Calculated properties

* amorphous oxide with a metal composition of In:Ga:Zn = 3:2:1, O atom (neighbours Ga at 1.88 Å (which has 4 O), Ga at 1.92 Å (4 O), In at 2.21 Å (5 O), In at 2.38 Å (5 O); 2.46 Å from the defect) at an O vacancy holding one H (charge +1; as H on metal; the missing O was bonded to 1 In, 2 Ga and 1 Zn; nearest metals Ga at 1.9 Å, In at 2.4 Å, Zn at 2.5 Å, Ga at 2.6 Å and Ga at 3.5 Å): LAK ΔSCF on r2SCAN geometries (remark: not checked against measurements; a learned potential made the glass; without the cell's charged background, about 0.2 eV higher per unit of positive charge) O 1s core-level shift (CLS) from the mean O binding energy in the pristine film 1.34 eV
* (001)Si/HfO2 structure, O atom (bonded to 4 Hf at 2.16 to 2.22 Å; 4.1 Å from the defect's centre; 3.5 Å into the amorphous HfO2 from the interface) at an O vacancy (charge 0; 1.0 Å into the amorphous HfO2 from the interface) in a stack: HSE06 ΔSCF (remark: atoms' shifts narrowly missed their lab check; one small model of the interface) O 1s core-electron binding energy shift (ΔCEBE), zeroed at the interior average of the amorphous HfO2 film without the defect 0.49 eV
* amorphous oxide with a metal composition of In:Ga:Zn = 2:3:1, O atom (neighbours Zn at 1.91 Å (which has 3 O), In at 2.09 Å (5 O), In at 2.10 Å (6 O); 3.07 Å from the defect) at an O vacancy with one H 3.0 Å away (charge -1; as H on metal; the missing O was bonded to 2 Ga and 1 Zn; the metals nearest to the vacant site are Zn at 1.8 Å, In at 2.0 Å, In at 2.5 Å, Ga at 3.3 Å and Ga at 3.5 Å): LAK ΔSCF on r2SCAN geometries (remark: not checked against measurements; a learned potential made the glass; metals trap two of the electrons, and in HSE06 such forms are almost never as stable as charge +1; includes a lasting rearrangement of the glass; without the cell's charged background, about 0.2 eV higher per unit of positive charge) O 1s core-level shift (CLS) from the mean O binding energy in the pristine film -1.15 eV